Relaxed structures from a DFT study of the reaction O-InMe(dmp)* + H2O → O-In(OH)(dmp)* + CH4 (co-reactant's ligand exchange; following O-H* + InMe2(dmp) → O-InMe(dmp)* + CH4; the grafted In is bonded to two OH of the surface; dmp = 3-dimethylaminopropyl) on hydroxylated rutile SnO2(110), with 4.7 terminal OH and 4.7 bridging OH per nm²

They can include metastable forms and reference structures, such as a clean host or a free molecule. Learned potentials proposed many of the starting structures, and made any amorphous part.

A slab (C6H38InNO108Sn48), relaxed in r2SCAN+rVV10 with the first 90 atoms held:
202
Lattice="11.7086 0 0 4.0184 10.9974 0 0 0 32.5" pbc="T T F"
H 0.828 0.143 6.004
H 3.453 1.976 6.006
H 6.062 3.806 6
H 8.692 5.643 6.003
H 11.317 7.475 6.007
H 13.927 9.304 6.001
O 2.922 1.295 6.444
O 5.537 3.125 6.444
O 8.164 4.962 6.444
O 10.786 6.794 6.445
O 13.402 8.622 6.445
O 4.319 10.459 6.444
H 6.565 1.755 6.693
H 9.187 3.588 6.692
H 11.807 5.422 6.694
H 2.718 7.256 6.695
H 5.341 9.089 6.694
H 7.963 10.921 6.693
O 7.095 1.01 7.107
O 9.716 2.843 7.107
O 12.337 4.676 7.109
O 3.249 6.51 7.108
O 5.871 8.343 7.108
O 8.492 10.176 7.108
O 9.669 0.12 8.24
O 12.29 1.953 8.241
O 3.202 3.786 8.242
O 5.824 5.619 8.24
O 8.445 7.452 8.241
O 11.066 9.284 8.242
Sn 2.659 1.777 8.392
Sn 5.279 3.61 8.392
Sn 7.901 5.443 8.391
Sn 10.522 7.275 8.392
Sn 13.143 9.109 8.392
Sn 4.056 10.942 8.392
Sn 8.5 1.793 8.464
Sn 11.122 3.626 8.466
Sn 2.034 5.459 8.466
Sn 4.655 7.292 8.465
Sn 7.277 9.125 8.466
Sn 9.898 10.958 8.466
O 4.719 1.633 8.638
O 7.339 3.466 8.635
O 9.961 5.299 8.638
O 12.582 7.132 8.639
O 3.494 8.965 8.635
O 6.116 10.798 8.637
O 7.262 0.776 9.745
O 9.883 2.609 9.745
O 12.504 4.442 9.746
O 3.417 6.274 9.745
O 6.038 8.107 9.745
O 8.659 9.94 9.746
O 11.658 0.071 10.449
O 2.571 1.904 10.45
O 5.192 3.738 10.449
O 7.813 5.571 10.449
O 10.434 7.403 10.45
O 13.055 9.236 10.45
Sn 1.314 0.911 11.747
O 5.114 1.058 11.712
Sn 3.936 2.744 11.747
O 7.735 2.891 11.712
Sn 6.556 4.577 11.747
O 10.356 4.724 11.713
Sn 9.178 6.41 11.747
O 12.977 6.557 11.713
Sn 11.799 8.243 11.747
O 3.89 8.39 11.713
Sn 14.42 10.076 11.748
O 6.511 10.223 11.714
Sn 7.173 0.905 11.802
Sn 9.794 2.737 11.802
Sn 12.415 4.57 11.802
Sn 3.328 6.403 11.802
Sn 5.949 8.236 11.802
Sn 8.57 10.069 11.803
O 9.226 0.759 11.857
O 11.847 2.592 11.857
O 2.76 4.425 11.858
O 5.381 6.258 11.858
O 8.002 8.091 11.858
O 10.623 9.924 11.857
O 2.657 1.782 13.054
O 5.278 3.615 13.054
O 7.899 5.448 13.054
O 10.52 7.281 13.055
O 13.141 9.114 13.055
O 4.054 10.947 13.054
O 7.128 0.97 13.845
O 9.737 2.815 13.845
O 12.36 4.649 13.845
O 3.277 6.481 13.845
O 5.904 8.3 13.849
O 8.524 10.131 13.848
O 12.258 2.001 15.023
O 3.172 3.833 15.03
O 11.038 9.328 15.048
Sn 5.842 0.011 15.149
Sn 11.704 0.025 15.112
O 9.649 0.17 15.056
Sn 8.466 1.847 15.147
Sn 2.606 1.851 15.101
Sn 5.221 3.68 15.11
Sn 11.088 3.678 15.146
Sn 7.848 5.516 15.099
Sn 13.707 5.51 15.149
O 5.795 5.659 15.062
Sn 10.471 7.35 15.1
O 8.419 7.494 15.051
Sn 13.094 9.187 15.095
O 4.669 1.694 15.174
O 7.284 3.53 15.198
O 9.907 5.364 15.197
O 12.529 7.198 15.192
Sn 4.622 7.348 15.155
O 3.446 9.037 15.194
Sn 7.244 9.176 15.158
O 6.067 10.857 15.175
O 7.213 0.847 16.441
O 9.826 2.699 16.449
O 3.36 6.352 16.438
O 12.44 4.518 16.453
O 5.994 8.183 16.457
O 8.608 10.018 16.461
O 2.513 1.966 17.13
O 13.003 9.319 17.145
O 11.652 0.171 17.177
O 5.119 3.773 17.171
O 7.767 5.635 17.162
O 10.378 7.473 17.162
O 3.838 8.451 18.221
O 5.099 1.119 18.284
O 7.685 2.958 18.277
O 10.308 4.793 18.338
O 12.913 6.621 18.259
O 6.48 10.267 18.325
Sn 6.499 4.618 18.414
Sn 9.137 6.461 18.441
Sn 11.774 8.293 18.42
Sn 14.409 10.132 18.409
Sn 1.322 0.983 18.512
Sn 7.131 0.963 18.485
Sn 3.858 2.759 18.487
Sn 9.735 2.807 18.499
Sn 12.378 4.635 18.51
Sn 3.274 6.481 18.486
Sn 5.901 8.303 18.518
Sn 8.525 10.145 18.522
O 9.2 0.794 18.623
O 2.737 4.491 18.628
O 5.349 6.294 18.636
O 11.786 2.648 18.722
O 7.985 8.133 18.692
O 10.598 9.954 18.682
O 2.682 1.755 19.772
O 5.296 3.604 19.809
O 7.899 5.416 19.8
O 10.546 7.251 19.807
O 13.188 9.08 19.768
O 4.068 10.894 19.813
H 5.805 2.88 20.246
H 8.397 4.68 20.238
H 11.06 6.527 20.244
H 13.72 8.336 20.182
H 4.581 10.128 20.213
O 3.018 6.969 20.442
H 3.645 0.331 20.464
O 6.912 1.37 20.484
O 9.274 3.089 20.474
O 12.235 5.153 20.476
O 5.504 8.684 20.459
O 8.323 10.595 20.516
H 7.739 1.803 20.769
H 2.438 6.302 20.84
H 4.872 8.019 20.776
H 10.052 3.034 21.038
H 12.202 4.388 21.059
H 11.209 9.214 21.304
H 8.549 8.198 22.012
In 5.658 0.172 22.17
H 3.969 2.285 22.163
H 6.659 9.443 22.189
C 11.034 9.502 22.339
H 10.741 7.384 22.738
H 12.001 9.794 22.749
C 4.784 2.022 22.84
H 5.515 2.831 22.834
C 8.871 8.343 23.049
C 10.397 8.351 23.121
C 6.853 9.668 23.236
N 8.291 9.621 23.496
H 6.476 10.667 23.467
H 8.457 7.515 23.646
H 4.382 1.925 23.849
H 6.313 8.939 23.859
H 10.71 8.381 24.168
C 8.557 9.876 24.909
H 9.627 9.987 25.087
H 8.062 10.801 25.205
H 8.18 9.059 25.542

A slab (C6H38InNO108Sn48), relaxed in r2SCAN+rVV10 with the first 90 atoms held:
202
Lattice="11.7086 0 0 4.0184 10.9974 0 0 0 32.5" pbc="T T F"
H 0.828 0.143 6.004
H 3.453 1.976 6.006
H 6.062 3.806 6
H 8.692 5.643 6.003
H 11.317 7.475 6.007
H 13.927 9.304 6.001
O 2.922 1.295 6.444
O 5.537 3.125 6.444
O 8.164 4.962 6.444
O 10.786 6.794 6.445
O 13.402 8.622 6.445
O 4.319 10.459 6.444
H 6.565 1.755 6.693
H 9.187 3.588 6.692
H 11.807 5.422 6.694
H 2.718 7.256 6.695
H 5.341 9.089 6.694
H 7.963 10.921 6.693
O 7.095 1.01 7.107
O 9.716 2.843 7.107
O 12.337 4.676 7.109
O 3.249 6.51 7.108
O 5.871 8.343 7.108
O 8.492 10.176 7.108
O 9.669 0.12 8.24
O 12.29 1.953 8.241
O 3.202 3.786 8.242
O 5.824 5.619 8.24
O 8.445 7.452 8.241
O 11.066 9.284 8.242
Sn 2.659 1.777 8.392
Sn 5.279 3.61 8.392
Sn 7.901 5.443 8.391
Sn 10.522 7.275 8.392
Sn 13.143 9.109 8.392
Sn 4.056 10.942 8.392
Sn 8.5 1.793 8.464
Sn 11.122 3.626 8.466
Sn 2.034 5.459 8.466
Sn 4.655 7.292 8.465
Sn 7.277 9.125 8.466
Sn 9.898 10.958 8.466
O 4.719 1.633 8.638
O 7.339 3.466 8.635
O 9.961 5.299 8.638
O 12.582 7.132 8.639
O 3.494 8.965 8.635
O 6.116 10.798 8.637
O 7.262 0.776 9.745
O 9.883 2.609 9.745
O 12.504 4.442 9.746
O 3.417 6.274 9.745
O 6.038 8.107 9.745
O 8.659 9.94 9.746
O 11.658 0.071 10.449
O 2.571 1.904 10.45
O 5.192 3.738 10.449
O 7.813 5.571 10.449
O 10.434 7.403 10.45
O 13.055 9.236 10.45
Sn 1.314 0.911 11.747
O 5.114 1.058 11.712
Sn 3.936 2.744 11.747
O 7.735 2.891 11.712
Sn 6.556 4.577 11.747
O 10.356 4.724 11.713
Sn 9.178 6.41 11.747
O 12.977 6.557 11.713
Sn 11.799 8.243 11.747
O 3.89 8.39 11.713
Sn 14.42 10.076 11.748
O 6.511 10.223 11.714
Sn 7.173 0.905 11.802
Sn 9.794 2.737 11.802
Sn 12.415 4.57 11.802
Sn 3.328 6.403 11.802
Sn 5.949 8.236 11.802
Sn 8.57 10.069 11.803
O 9.226 0.759 11.857
O 11.847 2.592 11.857
O 2.76 4.425 11.858
O 5.381 6.258 11.858
O 8.002 8.091 11.858
O 10.623 9.924 11.857
O 2.657 1.782 13.054
O 5.278 3.615 13.054
O 7.899 5.448 13.054
O 10.52 7.281 13.055
O 13.141 9.114 13.055
O 4.054 10.947 13.054
O 7.127 0.969 13.845
O 9.742 2.812 13.845
O 12.362 4.646 13.846
O 3.28 6.479 13.847
O 8.524 10.132 13.847
O 5.903 8.299 13.85
O 12.262 2 15.032
O 3.172 3.83 15.038
Sn 11.704 0.023 15.107
O 9.649 0.168 15.057
Sn 2.608 1.849 15.104
Sn 8.468 1.848 15.145
Sn 5.223 3.681 15.109
Sn 11.089 3.678 15.149
Sn 7.849 5.515 15.099
Sn 13.709 5.51 15.148
O 5.795 5.662 15.065
Sn 10.471 7.348 15.102
O 8.419 7.493 15.052
Sn 13.094 9.185 15.093
O 11.037 9.326 15.053
Sn 5.841 0.01 15.151
O 4.668 1.694 15.176
O 7.285 3.53 15.192
O 9.909 5.362 15.193
O 12.529 7.196 15.192
Sn 4.622 7.349 15.159
O 3.445 9.034 15.189
Sn 7.244 9.175 15.154
O 6.068 10.858 15.178
O 7.211 0.853 16.436
O 9.827 2.7 16.449
O 3.357 6.353 16.442
O 12.448 4.517 16.453
O 5.988 8.198 16.463
O 8.595 10.022 16.458
O 2.523 1.953 17.147
O 13.012 9.301 17.143
O 11.659 0.149 17.168
O 5.123 3.776 17.168
O 7.768 5.635 17.158
O 10.38 7.464 17.165
O 3.837 8.446 18.234
O 5.085 1.115 18.275
O 7.689 2.956 18.268
O 10.32 4.802 18.322
O 12.914 6.615 18.28
Sn 6.506 4.615 18.416
Sn 9.135 6.457 18.444
Sn 11.772 8.29 18.423
Sn 14.4 10.128 18.402
O 6.491 10.275 18.396
Sn 1.31 0.978 18.501
Sn 7.135 0.967 18.479
Sn 3.872 2.758 18.484
Sn 9.737 2.812 18.502
Sn 12.381 4.628 18.509
Sn 3.276 6.476 18.491
Sn 5.9 8.299 18.526
Sn 8.53 10.141 18.52
O 9.206 0.798 18.624
O 2.745 4.483 18.637
O 5.35 6.291 18.643
O 10.608 9.952 18.618
O 11.791 2.636 18.691
O 7.977 8.13 18.683
O 2.65 1.788 19.798
O 5.312 3.582 19.8
O 7.906 5.405 19.794
O 10.535 7.268 19.816
O 13.174 9.086 19.778
O 4.061 10.882 19.79
H 5.816 2.85 20.238
H 8.409 4.648 20.21
H 13.71 8.345 20.186
H 4.577 10.12 20.197
H 11.026 6.563 20.291
O 3.029 6.966 20.448
O 6.821 1.294 20.452
O 9.315 3.16 20.463
O 12.218 5.05 20.491
O 5.503 8.693 20.47
O 8.555 10.507 20.538
H 9.434 10.898 20.711
H 4.863 8.032 20.783
H 7.651 1.576 20.864
H 2.453 6.304 20.856
H 10.119 3.361 20.955
H 12.46 4.299 21.042
In 3.24 0.796 21.811
H 0.474 0.281 22.03
H 7.132 8.46 22.147
H 4.37 3.291 22.16
H 8.883 8.582 22.159
H 5.588 2.071 22.567
C 4.532 2.329 22.646
C 1.306 0.345 22.724
C 7.996 8.632 22.787
H 5.317 9.201 22.996
H 1.132 1.229 23.351
N 7.917 9.959 23.413
H 9.994 10.231 23.392
H 8.052 7.849 23.557
C 5.441 10.1 23.604
H 4.278 2.436 23.704
C 9.17 10.247 24.108
C 6.776 10.036 24.34
H 4.648 10.074 24.36
H 5.107 0.238 24.563
H 9.376 9.503 24.892
H 6.901 10.949 24.933
H 6.803 9.184 25.037

A slab (C6H38InNO108Sn48), relaxed in r2SCAN+rVV10 with the first 90 atoms held:
202
Lattice="11.7086 0 0 4.0184 10.9974 0 0 0 32.5" pbc="T T F"
H 0.828 0.143 6.004
H 3.453 1.976 6.006
H 6.062 3.806 6
H 8.692 5.643 6.003
H 11.317 7.475 6.007
H 13.927 9.304 6.001
O 2.922 1.295 6.444
O 5.537 3.125 6.444
O 8.164 4.962 6.444
O 10.786 6.794 6.445
O 13.402 8.622 6.445
O 4.319 10.459 6.444
H 6.565 1.755 6.693
H 9.187 3.588 6.692
H 11.807 5.422 6.694
H 2.718 7.256 6.695
H 5.341 9.089 6.694
H 7.963 10.921 6.693
O 7.095 1.01 7.107
O 9.716 2.843 7.107
O 12.337 4.676 7.109
O 3.249 6.51 7.108
O 5.871 8.343 7.108
O 8.492 10.176 7.108
O 9.669 0.12 8.24
O 12.29 1.953 8.241
O 3.202 3.786 8.242
O 5.824 5.619 8.24
O 8.445 7.452 8.241
O 11.066 9.284 8.242
Sn 2.659 1.777 8.392
Sn 5.279 3.61 8.392
Sn 7.901 5.443 8.391
Sn 10.522 7.275 8.392
Sn 13.143 9.109 8.392
Sn 4.056 10.942 8.392
Sn 8.5 1.793 8.464
Sn 11.122 3.626 8.466
Sn 2.034 5.459 8.466
Sn 4.655 7.292 8.465
Sn 7.277 9.125 8.466
Sn 9.898 10.958 8.466
O 4.719 1.633 8.638
O 7.339 3.466 8.635
O 9.961 5.299 8.638
O 12.582 7.132 8.639
O 3.494 8.965 8.635
O 6.116 10.798 8.637
O 7.262 0.776 9.745
O 9.883 2.609 9.745
O 12.504 4.442 9.746
O 3.417 6.274 9.745
O 6.038 8.107 9.745
O 8.659 9.94 9.746
O 11.658 0.071 10.449
O 2.571 1.904 10.45
O 5.192 3.738 10.449
O 7.813 5.571 10.449
O 10.434 7.403 10.45
O 13.055 9.236 10.45
Sn 1.314 0.911 11.747
O 5.114 1.058 11.712
Sn 3.936 2.744 11.747
O 7.735 2.891 11.712
Sn 6.556 4.577 11.747
O 10.356 4.724 11.713
Sn 9.178 6.41 11.747
O 12.977 6.557 11.713
Sn 11.799 8.243 11.747
O 3.89 8.39 11.713
Sn 14.42 10.076 11.748
O 6.511 10.223 11.714
Sn 7.173 0.905 11.802
Sn 9.794 2.737 11.802
Sn 12.415 4.57 11.802
Sn 3.328 6.403 11.802
Sn 5.949 8.236 11.802
Sn 8.57 10.069 11.803
O 9.226 0.759 11.857
O 11.847 2.592 11.857
O 2.76 4.425 11.858
O 5.381 6.258 11.858
O 8.002 8.091 11.858
O 10.623 9.924 11.857
O 2.657 1.782 13.054
O 5.278 3.615 13.054
O 7.899 5.448 13.054
O 10.52 7.281 13.055
O 13.141 9.114 13.055
O 4.054 10.947 13.054
O 7.121 0.977 13.845
O 9.741 2.811 13.846
O 12.365 4.645 13.846
O 3.281 6.469 13.847
O 5.904 8.303 13.847
O 8.524 10.135 13.846
O 9.644 0.167 15.043
O 12.258 1.995 15.038
O 5.797 5.663 15.044
O 8.419 7.496 15.047
Sn 5.844 0.014 15.148
Sn 11.697 0.017 15.112
Sn 2.599 1.847 15.112
Sn 8.467 1.846 15.15
Sn 5.227 3.684 15.095
Sn 11.086 3.677 15.147
O 3.171 3.827 15.058
Sn 7.851 5.516 15.096
Sn 4.624 7.344 15.149
Sn 10.475 7.352 15.095
Sn 13.1 9.188 15.11
O 11.046 9.332 15.057
O 4.661 1.698 15.194
O 7.287 3.53 15.185
O 9.91 5.364 15.188
Sn 13.708 5.513 15.154
O 12.535 7.201 15.189
O 3.447 9.028 15.185
Sn 7.242 9.175 15.152
O 6.064 10.857 15.184
O 7.209 0.855 16.442
O 12.449 4.51 16.442
O 8.601 10.024 16.445
O 9.831 2.685 16.451
O 3.368 6.359 16.45
O 5.978 8.192 16.455
O 5.138 3.811 17.146
O 7.762 5.638 17.147
O 10.396 7.475 17.144
O 11.617 0.128 17.171
O 2.486 1.942 17.176
O 13.053 9.313 17.177
O 12.922 6.613 18.232
O 5.061 1.118 18.254
O 7.678 2.958 18.26
O 10.305 4.789 18.269
O 6.466 10.277 18.334
Sn 3.889 2.784 18.406
Sn 6.518 4.628 18.428
Sn 9.149 6.462 18.416
Sn 11.781 8.295 18.414
O 3.864 8.441 18.35
Sn 1.245 0.933 18.514
Sn 7.119 0.981 18.493
Sn 9.74 2.809 18.505
Sn 12.365 4.642 18.492
Sn 3.279 6.465 18.501
Sn 5.913 8.308 18.513
Sn 8.534 10.136 18.497
Sn 14.418 10.136 18.503
O 2.727 4.456 18.63
O 7.998 8.133 18.605
O 10.616 9.968 18.635
O 9.182 0.808 18.67
O 11.809 2.648 18.692
O 5.354 6.295 18.671
O 2.699 1.761 19.801
O 5.292 3.576 19.777
O 7.919 5.436 19.784
O 10.553 7.255 19.781
O 13.173 9.034 19.819
O 4.048 10.918 19.843
H 3.222 1.036 20.232
H 5.819 2.828 20.186
H 8.463 4.687 20.183
H 11.081 6.514 20.195
H 13.694 8.254 20.192
O 6.836 1.457 20.449
O 9.403 3.324 20.449
O 2.899 6.846 20.447
O 12.133 5.137 20.452
O 5.914 8.583 20.534
O 8.366 10.59 20.46
H 8.732 2.721 20.803
H 2.277 6.174 20.771
H 6.262 0.787 20.852
H 11.624 4.453 20.908
H 7.882 9.879 20.902
H 5.683 7.751 20.968
H 12.983 10.829 21.376
H 9.772 1.38 21.67
In 4.677 10.139 21.853
C 9.299 0.524 22.145
H 1.661 1.699 22.199
H 3.007 0.558 22.318
H 3.751 7.586 22.343
C 1.962 0.721 22.574
H 8.423 0.864 22.716
H 13.259 9.097 22.739
C 4.159 8.349 23.006
N 14.299 10.872 23.009
H 5.095 7.969 23.425
H 11.086 1.704 23.64
C 13.766 9.614 23.559
H 1.883 0.721 23.663
C 10.666 0.798 24.077
C 14.873 8.715 24.099
H 13.013 9.837 24.329
H 14.396 7.826 24.528
H 11.418 0.348 24.722
H 9.793 1.07 24.687
H 3.669 9.212 24.934

A slab (C6H38InNO108Sn48), relaxed in r2SCAN+rVV10 with the first 90 atoms held:
202
Lattice="11.7086 0 0 4.0184 10.9974 0 0 0 32.5" pbc="T T F"
H 0.828 0.143 6.003
H 3.453 1.976 6.006
H 6.062 3.806 6
H 8.692 5.643 6.003
H 11.317 7.475 6.007
H 13.927 9.304 6.001
O 2.922 1.295 6.444
O 5.537 3.125 6.444
O 8.164 4.962 6.444
O 10.786 6.794 6.445
O 13.402 8.622 6.445
O 4.319 10.459 6.444
H 6.565 1.755 6.693
H 9.187 3.588 6.692
H 11.807 5.422 6.694
H 2.718 7.256 6.695
H 5.341 9.089 6.694
H 7.963 10.921 6.693
O 7.095 1.01 7.107
O 9.716 2.843 7.107
O 12.337 4.676 7.109
O 3.249 6.51 7.108
O 5.871 8.343 7.108
O 8.492 10.176 7.108
O 9.669 0.12 8.24
O 12.29 1.953 8.241
O 3.202 3.786 8.242
O 5.824 5.618 8.24
O 8.445 7.452 8.241
O 11.066 9.284 8.242
Sn 2.659 1.777 8.392
Sn 5.279 3.61 8.392
Sn 7.901 5.443 8.391
Sn 10.522 7.275 8.392
Sn 13.143 9.109 8.392
Sn 4.056 10.942 8.392
Sn 8.5 1.793 8.464
Sn 11.122 3.626 8.466
Sn 2.034 5.459 8.466
Sn 4.655 7.292 8.465
Sn 7.277 9.125 8.466
Sn 9.898 10.958 8.466
O 4.719 1.633 8.638
O 7.339 3.466 8.635
O 9.961 5.299 8.638
O 12.582 7.132 8.638
O 3.494 8.965 8.635
O 6.116 10.798 8.637
O 7.262 0.776 9.745
O 9.883 2.609 9.745
O 12.504 4.442 9.746
O 3.417 6.274 9.746
O 6.038 8.107 9.745
O 8.659 9.94 9.746
O 11.658 0.071 10.449
O 5.192 3.738 10.449
O 7.813 5.57 10.449
O 2.571 1.904 10.45
O 10.434 7.403 10.45
O 13.056 9.236 10.45
Sn 1.314 0.911 11.747
O 5.114 1.058 11.712
Sn 3.936 2.744 11.747
O 7.735 2.891 11.712
Sn 6.556 4.577 11.747
O 10.356 4.724 11.713
Sn 9.178 6.41 11.747
O 12.977 6.557 11.713
Sn 11.799 8.243 11.747
O 3.89 8.39 11.713
Sn 14.42 10.076 11.748
O 6.511 10.223 11.714
Sn 7.173 0.904 11.802
Sn 9.794 2.737 11.802
Sn 12.415 4.57 11.802
Sn 3.328 6.403 11.802
Sn 5.949 8.236 11.802
Sn 8.57 10.069 11.802
O 9.226 0.759 11.857
O 11.847 2.592 11.857
O 2.76 4.425 11.858
O 5.381 6.258 11.858
O 8.002 8.091 11.858
O 10.623 9.924 11.857
O 2.657 1.782 13.054
O 5.278 3.615 13.054
O 7.899 5.448 13.054
O 10.52 7.28 13.054
O 13.141 9.114 13.054
O 4.054 10.947 13.054
O 7.118 0.98 13.846
O 9.739 2.814 13.846
O 12.36 4.647 13.844
O 3.282 6.47 13.843
O 5.907 8.302 13.848
O 8.526 10.134 13.848
O 9.638 0.166 15.03
O 12.262 2.004 15.03
O 5.795 5.661 15.045
Sn 11.695 0.02 15.099
Sn 2.601 1.846 15.112
Sn 5.226 3.682 15.098
O 3.171 3.826 15.053
Sn 7.85 5.517 15.098
Sn 13.708 5.511 15.139
Sn 4.624 7.345 15.146
Sn 10.474 7.353 15.097
O 8.419 7.496 15.051
Sn 13.1 9.189 15.113
O 11.047 9.33 15.06
Sn 5.845 0.013 15.153
O 4.661 1.697 15.198
Sn 8.465 1.845 15.153
O 7.285 3.532 15.193
Sn 11.085 3.678 15.152
O 9.909 5.366 15.191
O 12.535 7.201 15.2
O 3.445 9.023 15.174
Sn 7.242 9.177 15.158
O 6.068 10.859 15.172
O 7.205 0.856 16.449
O 12.449 4.537 16.444
O 3.367 6.346 16.44
O 9.827 2.692 16.45
O 5.979 8.18 16.459
O 8.612 10.007 16.451
O 11.615 0.133 17.124
O 2.494 1.951 17.176
O 5.131 3.812 17.156
O 7.757 5.649 17.153
O 10.397 7.474 17.156
O 13.049 9.317 17.182
O 5.061 1.115 18.26
O 7.685 2.958 18.274
O 10.305 4.794 18.273
O 12.949 6.628 18.319
O 3.832 8.416 18.325
O 6.477 10.271 18.276
Sn 3.888 2.775 18.422
Sn 6.525 4.617 18.427
Sn 9.147 6.462 18.429
Sn 11.778 8.309 18.421
Sn 1.243 0.929 18.496
Sn 7.121 0.98 18.506
Sn 9.752 2.804 18.51
Sn 12.364 4.643 18.492
Sn 3.294 6.454 18.481
Sn 5.895 8.31 18.519
Sn 8.522 10.136 18.506
Sn 14.432 10.16 18.495
O 11.821 2.66 18.646
O 10.598 9.967 18.65
O 9.176 0.815 18.655
O 2.733 4.464 18.656
O 5.36 6.29 18.689
O 7.973 8.122 18.682
O 2.694 1.755 19.815
O 5.299 3.564 19.789
O 7.94 5.402 19.783
O 10.557 7.256 19.789
O 13.134 9.11 19.822
O 4.087 10.906 19.763
H 3.223 1.014 20.225
H 5.832 2.809 20.19
H 8.47 4.655 20.196
H 11.084 6.511 20.196
H 13.629 8.401 20.282
O 6.827 1.451 20.46
O 9.499 3.303 20.464
O 12.119 5.103 20.461
O 3.018 6.762 20.523
O 5.623 8.659 20.52
H 5.115 9.504 20.48
O 8.301 10.612 20.468
H 2.338 6.136 20.824
H 6.266 0.771 20.863
H 8.992 2.611 20.911
H 11.547 4.431 20.861
H 7.796 9.917 20.91
H 6.006 5.453 21.359
In 4.475 7.448 22.129
H 15.116 9.959 22.103
C 5.965 5.909 22.348
H 3.823 4.136 22.409
H 13.416 4.947 22.444
H 6.948 6.344 22.532
C 3.358 9.147 22.83
H 14.021 8.865 22.967
H 6.123 3.92 23.205
C 4.101 4.539 23.389
C 5.591 4.861 23.39
C 13.564 5.416 23.416
H 12.97 6.331 23.457
N 3.266 5.731 23.615
H 3.744 9.51 23.783
H 3.867 3.77 24.143
H 13.193 4.724 24.188
H 5.898 5.181 24.391
C 3.461 6.285 24.953
H 4.485 6.635 25.08
H 2.792 7.134 25.089
H 3.248 5.537 25.732
